Simulation summary

a-InGaZnO₄ model prepared by cooling at 3 K/ps, O atom (bonded to 1 In, 1 Ga and 1 Zn at 1.83 to 2.06 Å), sample 5, generated by quenching, no defect introduced by LAK on r2SCAN geometries (remark: such values missed their lab check; a learned potential made the glass) → C_Q (e²qQ/h) of ¹⁷O 4.63 MHz